DFT results

hydrogen interstitial (H_i) in a-InGaZnO4 quenched at a rate of 270 K/ps, 168-atom sample no. 1, Fermi level at the conduction band minimum, against ½H2; HISS (remark: a learned potential made the glass; the activation energy is too high, to judge by measurements); lowest formation energy plus long-range migration barrier (charge +1): 0.89 eV